DFT results

Q: What does r2SCAN give for diffusion of interstitial Cd in tantalum diboride (P6/mmm)?
A: The Cd magnetic moment at the saddle point is 0 Bohr magnetons, the transition-state relaxation volume is 31.3 Å3, the shortest Cd–B separation in the transition-state geometry is 2.14 Å and the shortest Cd–Ta separation in the transition-state geometry is 2.56 Å.